HSE06 gives a Be–C defect pair (Be_B–C_B) in c-BN a metastable transition level above valence band (-1/-2) of 5.45 eV and a metastable transition level below conduction band (-1/-2) of 0.34 eV. HSE06 gives La on Hf's site next to Sc on Hf's site in HfO2 [Pca21] (remark: the host may rearrange around La_Hf–Sc_Hf(0)) a metastable transition level above valence band (0/-1) of 1.50 eV and a metastable transition level below conduction band (0/-1) of 4.59 eV. HSE06 gives an Al–H defect pair (Al_Zr–Hᵢ) in ordered Hf₀.₅Zr₀.₅O₂ [Pc, No. 7] (atomically ordered alloy) a metastable transition level above valence band (0/-1) of 5.37 eV, a metastable transition level below conduction band (0/-1) of 0.22 eV, a metastable transition level above valence band (-1/-2) of 3.47 eV and a metastable transition level below conduction band (-1/-2) of 2.12 eV. HSE06 gives an Y–vacancy defect pair (Y_Zr–V_O) in zircon (ZrSiO₄) a metastable transition level above valence band (+1/0) of 3.95 eV, a metastable transition level below conduction band (+1/0) of 2.50 eV, a metastable transition level above valence band (0/-1) of 3.39 eV and a metastable transition level below conduction band (0/-1) of 3.07 eV.